The initial uptake of tricarbonyl(trimethylenemethane)ruthenium after the inhibitor butylphosphonic acid (100 Pa; a layer with a one-molecule gap in each cell wherever it stays, which leaves SiOCH with none) on bare Ru(0001) versus methylated amorphous SiO$_{2}$ (SiOCH model) with 2.8 Si-CH$_{3}$ per nm² and 1.4 OH per nm² (precursor pressure at the surface 10 Pa) was studied in transition-state theory on rev-vdW-DF2//r2SCAN+rVV10 (no better than guessing on published processes) (remark: this method missed its lab check on sticking probabilities; first steps on ideal surfaces, not a film's selectivity; one patch of a glass that a learned potential made; the limits are for a further step that takes 1 s or no time; the slab may have a lower form; this approach missed its lab check on selectivity; uptake on Ru(0001) is rough; uptake on SiOCH may be too low), where its lower limit of log10 of the uptake rate on Ru(0001) over that on SiOCH (250 °C) equals -14.4 and its upper limit of log10 of the uptake rate on Ru(0001) over that on SiOCH (250 °C) equals -12.0.